1. bare Ru(0001), etch step HF(g) → F (on 3 Ru) + H (on 3 Ru) (HF breaking its H-F bond), 1.01 nm² cell: transition-state theory on r²SCAN+rVV10 (remark: not checked against measurements) log10 of the rate per empty site in s⁻¹ for gas-phase reactant at 1 Torr crossing the barrier at 25 °C 4.5, log10 of the rate per empty site in s⁻¹ for gas-phase reactant at 1 Torr crossing the barrier at 250 °C 4.0, log10 of the rate per empty site in s⁻¹ for gas-phase reactant at 1 Torr crossing the barrier at 600 °C 3.9, log10(k/s⁻¹) from the adsorbed state at 25 °C 8.4, log10(k/s⁻¹) from the adsorbed state at 250 °C 9.9, log10(k/s⁻¹) from the adsorbed state at 600 °C 10.8
2. alpha-Ge, Sn_Ge: r2SCAN Q_Bader(Sn), q = 0 0.34 e
3. amorphous InGaZnO_x (In/Ga/Zn molar ratio 2/1/3), O atom (neighbours Ga at 1.83 Å (which has 3 O), Zn at 2.00 Å (5 O), Ga at 2.10 Å (5 O), Zn at 2.15 Å (5 O); 3.43 Å from the defect) at an O vacancy (charge +1; the missing O was bonded to 1 In, 1 Ga and 1 Zn; nearest metals Ga at 2.0 Å, Zn at 2.2 Å, In at 2.3 Å, In at 2.9 Å and Zn at 3.2 Å): r2SCAN (remark: not checked against measurements; a learned potential made the glass; this form is never the stable one in HSE06) ¹⁷O Fermi contact term -19.0 MHz, smallest-magnitude principal value of the ¹⁷O hyperfine tensor -9.0 MHz, ¹⁷O hyperfine tensor eigenvalue of second-largest magnitude -9.1 MHz, principal ¹⁷O HFCC (largest in magnitude) -39.0 MHz
4. the reaction RuCl4* + AlCl3* → AlCl4* + RuCl3* on Al-terminated RuAl(100): rev-vdW-DF2 (remark: this method puts whole depositions too far uphill; a bond is so stretched that an adsorbate may be little more than its pieces) energy of reaction with all species adsorbed separately -0.26 eV
5. entrance-channel complex of the gas-phase MoCl5 + AlH(CH3)2 → MoHCl4 + Al(CH3)2Cl exchange reaction, doublet spin state: ωB97X-D3(BJ) entropy change from the isolated reactants at 298 K and 1 bar -172.6 J/(mol K), sum of Hirshfeld charges on the atoms of the first reactant 0.28 e, spin density summed over the first reactant's atoms 1.00
6. CoSi2 (Fm-3m), Ag migration by the vacancy mechanism, on Si's site, paired with a vacancy of Si: RPBE on r²SCAN geometries (remark: the same calculation in r2SCAN missed its lab check; a structure wasn't relaxed in its final electronic state; an upper bound) diffusion activation energy at constant vacancy concentration 0.65 eV
7. BCl2 adsorbate on Ir(111): r²SCAN+rVV10//rev-vdW-DF2 (remark: the same calculation in rev-vdW-DF2 missed its lab check) formation energy referenced to gas-phase HCl, BH3 and H2 -3.49 eV
8. supported Pt_4 cluster on bare ZrN(100), lowest-energy geometry found, no chemical reaction with the support: PBEsol (remark: the same calculation in r2SCAN+rVV10 missed its lab check; the program warned about an electronic state) binding energy per atom relative to free atoms (positive = bound) 5.76 eV
9. ZrO2:(Sc,Nb) in the polar Pca2₁ phase, on 12.5% and 12.5% of cation sites respectively, zero pressure, one Zr24Sc4Nb4O64 SQS: PBEsol (remark: not checked against measurements) average high-frequency dielectric constant ε_∞ 5.69
10. methyl-functionalized amorphous SiO2 (model of SiOCH) with 2.8 Si-CH3/nm² and 1.4 OH/nm², full inhibitor layer of benzotriazole (bound by benzotriazole + OH* → C6H4N3* + H2O), 1.45 nm² surface unit cell, packing density 0.7 molecules/nm²: r²SCAN+rVV10 (remark: another form might fill its gaps; one patch of a glass that a learned potential made; the full layer is unfavourable at 200 °C and 100 Pa; the slab may have a lower form; this layer may not form) mean N-Si bond length to the surface 1.77 angstrom, Bader charge of the largest adsorbed moiety of a molecule, averaged over the molecules -0.83 e, change in cell dipole moment relative to the uninhibited surface, positive with the positive end outward 0.05 e Å
11. V_O defect in amorphous In-Ga-Zn oxide, In/Ga/Zn = 3/2/1, realization no. 5 of the 174-atom cell: r2SCAN (remark: a learned potential made the glass; not checked against measurements) macroscopic migration barrier, highest saddle on the easiest long-range path minus deepest-site energy, q = +2 1.23 eV
12. hydroxylated wurtzite ZnO(0001) (5.6 bridging OH/nm²), butanethiol adsorbed, simulation cell cross-section 1.08 nm²: optB88-vdW//r²SCAN+rVV10 (remark: not checked against measurements; includes a rearrangement of the surface; the polar slab has an unscreened field) energy of molecular adsorption, with negative values meaning bound -0.86 eV
13. (2×1)-reconstructed Si(100) surface with each dimer atom capped by a single H, band of the Si-H stretch of SiH bonded to three Si (5 modes per cell) at the reacting site before the step Si-H* + MoCl5 → Si-MoCl4* + HCl, supercell cross-section 1.2 nm²: rev-vdW-DF2 mean length of the bonds involved in the stretch 1.505 angstrom
14. aqueous reaction H2O2 + H10OSi5 (SMILES O[SiH]1[SiH2][SiH2][SiH2][SiH2]1) → H2O + H10O2Si5 (SMILES O[SiH]1O[SiH2][SiH2][SiH2][SiH2]1), un-ionized molecules at 1 M in pure water, without explicit solvation: ωB97M-V/SMD//B3LYP-D4 (remark: checked against only a few measurements) Gibbs free energy change for the reaction at 25 °C -524.8 kJ mol⁻¹, ΔE_rxn (electronic) -544.4 kJ mol⁻¹
15. TaC (Fm-3m), interstitial H, under 1 bar of H2, if no compound forms: r2SCAN (remark: not checked against measurements) log₁₀ c_eq (dissolved H atoms per host atom, T = 100 °C) -33.5, log₁₀ c_eq (dissolved H atoms per host atom, T = 400 °C) -19.9, log₁₀ c_eq (dissolved H atoms per host atom, T = 800 °C) -13.7
16. Hf0.5Zr0.5O2:Mg (Pca2₁, 6.25% cation-site substitution, 3.12% of O sites vacant for charge balance), (001) film, 0% epitaxial strain, one Hf15Zr15Mg2O62 SQS supercell: HSE06 on r²SCAN+rVV10 geometries (remark: not checked against measurements) calculated VBM–CBM gap (counting any defect levels) 5.4 eV
17. amorphous Ta2O5 surface with an OH density of 4.7 nm⁻², (1-ethyl-1,4-cyclohexadiene)(ethylbenzene)ruthenium adsorbed, simulation cell cross-section 1.27 nm²: optB88-vdW//r²SCAN+rVV10 (remark: not checked against measurements; one patch of a glass that a learned potential made; the slab has a lower form) energy of molecular adsorption, with negative values meaning bound -1.66 eV
18. alpha-Al2O3 (R-3c), interstitial O next to interstitial O, charge +1, spin 1/2, about C1 symmetry, nucleus: Al with 6 O at 1.77 to 1.98 Å, 1.77 Å from the atom with the most spin: HSE06 aluminum-27 nuclear quadrupole coupling eQV_zz/h -12.1 MHz, EFG asymmetry parameter η 0.26, integrated spin magnetization in the atom's Voronoi volume -0.005 electrons, integrated s spin density inside the atomic PAW sphere -0.002 electrons, p-projected spin magnetization within the atom's PAW sphere -0.004 electrons
19. isolated neutral V–Br diatomic system, lowest-energy electronic solution found, vs. two non-interacting atoms: scalar-relativistic r²SCAN (remark: not checked against measurements; r2SCAN's free V atom has a configuration that isn't the lowest in CCSD(T)) interatomic potential at 1.5 Å 11.54 eV, interatomic potential at 1.6 Å 6.072 eV, interatomic potential at 1.8 Å -0.155 eV, interatomic potential at 2 Å -2.845 eV
20. monoclinic ZrHfO4 (Pc, No. 7), Au_Hf, polar orthorhombic phase, Hf and Zr in alternate (001) planes, charge -1, atom: Au with 4 O at 2.00 to 2.08 Å, part of the defect: PBEsol ΔSCF on r²SCAN geometries (remark: such values missed their lab check, which had only other elements; the frozen core may make Au's shifts too large) ΔE_B(Au 4f) relative to Au_Hf (q = -3) 2.14 eV
21. a free-standing (001) film of 6 cation layers cut from polar orthorhombic (Pca21) HfO2, polar axis c, 1×2 cell, with 1 × (F⁻ added on the positive face and O replaced by F on the negative face) per 52 Å² cell: r²SCAN+rVV10 (remark: not checked against measurements) mean bond length of F bound to 1 cation (at the polarization's negative face) 1.99 Å, mean Bader charge of F bound to 1 cation (at the polarization's negative face) -0.76 e, mean d(M–O_2c) at the P⁻ surface 1.98 angstrom, average Bader charge of O bonded to 2 cations at the negative polar face -1.23 e, mean d(M–O_3c) at the P⁻ surface 2.13 angstrom, average Bader charge of O bonded to 3 cations at the negative polar face -1.32 e
22. Rh (Fm-3m), Ar migration by the interstitial mechanism: RPBE on rescaled r²SCAN geometries (remark: not checked against measurements; the small cell strains the interstitial, raising its energy; the small cell strains the saddle, raising its energy) migration energy for three-dimensional diffusion excluding zero-point energy 0.51 eV, 3D diffusion barrier with r2SCAN zero-point correction 0.49 eV
23. gas-phase reaction CH3CH2OH + cyclo[NHSiH2NHSiH2] → CH3CH2OSiH2NHSiH2NH2, second reactant: a molecular model of a silazane ring of two Si; surface modeled: silicon nitride: ωB97X-D3(BJ) q(Si) at the reaction center of the product molecule (Hirshfeld) 0.42 e
24. ZnTe (F-43m), slip by 1/2[1-10] on (111), in the shuffle set, under 2% tensile biaxial strain in the plane: HSE06 on r²SCAN geometries (remark: not checked against measurements) γ_us (normal and lateral relaxation) 692 mJ/m²
25. cubic BN (F-43m, No. 216), Cu_i: r2SCAN (remark: the spin is unsure; a lower state may be missing) N_unpaired (q = +2) 1, N_unpaired (q = +1) 0.0, N_unpaired (q = -1) 0.0, Cu site-projected magnetic moment inside the PAW augmentation sphere, defect charge +2 0.47 Bohr magnetons
26. single Al atom on a free-standing 1H-MoS2 sheet one layer thick, with one S vacancy on its upper face, stretched 2% biaxially: rev-vdW-DF2 on r²SCAN+rVV10 geometries (remark: not checked against measurements; assumes that the spin changes freely) permeation barrier through the sheet from the upper side, relative to the adsorption site where the atom lands 3.19 eV, permeation barrier through the sheet from the lower side, relative to the adsorption site where the atom lands 2.78 eV
27. clean Cu(111), surface Cu atom (bonded to 9 Cu, and to Si and I of the adsorbate; level with the adsorbate-free surface's top heavy atom) beside reacted SiH2I2 (split into H2ISi (on Cu) and I (on Cu)), surface coverage 1.14 nm⁻²: r²SCAN on r²SCAN+rVV10 geometries (remark: other products may be lower) ground-state q_Bader(Cu) -0.01 e, Bader charge of Cu with the core hole (hole charge included) 0.52 e
28. amorphous In-Ga-Zn oxide (In:Ga:Zn = 3:1:2), In atom (bonded to 4 O at 2.00 to 2.10 Å), defect-free, quenched sample 5: r²SCAN with semicore states (remark: such values missed their lab check, which had only other elements; a learned potential made the glass) ¹¹⁵In nuclear quadrupole coupling constant (C_Q) 250 MHz
29. amorphous In-Ga-Zn oxide (In:Ga:Zn = 2:1:1), In atom (bonded to 6 O; 2.87 Å from the defect) at interstitial H (charge +1; as a hydroxyl; nearest metals In at 2.6 Å, Ga at 2.6 Å, In at 2.6 Å, Ga at 2.6 Å and In at 2.9 Å): r2SCAN (remark: not checked against measurements; a learned potential made the glass; includes a lasting rearrangement of the glass; without the cell's charged background, about 0.2 eV higher per unit of positive charge; with the core hole its sign may differ) initial-state In 1s binding energy relative to the average for indium in the defect-free film -0.28 eV, initial-state In 1s core-level binding energy shift relative to the same atom in the defect-free structure 0.13 eV
30. H interstitial at the coincidence-site-lattice interface between RuAl(110) and Ta-terminated TaN(0001) with the WC structure, solute coverage 1 atom per 1.51 nm², 6:10 coincidence cell, 24.7° rotation, TaN strained 1.6% and -0.5%: r2SCAN (remark: this method missed its lab check; an idealized interface, with no sites tried inside the TaN; its electronic state is unsure; the host has moments that may be an artifact; the conductor would break within itself first) solute-induced change in the work of separation per solute atom in the Rice-Wang model, solute on the RuAl side after fracture (negative = embrittling) -0.70 eV, ΔW_sep (solute on the RuAl fracture surface) -0.07 J m⁻²
31. gas-phase ion-pair formation e⁻ + NtBu → (CH3)2CN⁺ (rearranged) + CH3⁻ + e⁻, parent molecule: tert-butylnitrene: PBE0-D3(BJ)//ωB97X-D3(BJ) (remark: not checked against measurements) minimum energy thermochemically required for the reaction at 0 K 7.17 eV
32. amorphous InGaZnO_x (In/Ga/Zn molar ratio 10/1/1), O atom (of a hydroxyl; neighbours In at 2.15 Å (which has 6 O), In at 2.27 Å (5 O), In at 2.48 Å (6 O); H at 0.969 Å; 0.97 Å from the defect) at interstitial H (charge -1; as a hydroxyl; nearest metals In at 2.6 Å, Ga at 2.7 Å, In at 2.7 Å, In at 2.7 Å and In at 2.8 Å): r2SCAN (remark: not checked against measurements; a learned potential made the glass; it may ionize in a larger cell; metals trap two of the electrons, and in HSE06 such forms are almost never as stable as charge +1; without the cell's charged background, about 0.2 eV higher per unit of positive charge; with the core hole its sign may differ) initial-state O 1s binding energy relative to the average for oxygen in the defect-free film 0.91 eV, initial-state O 1s core-level binding energy shift relative to the same atom in the defect-free structure 0.75 eV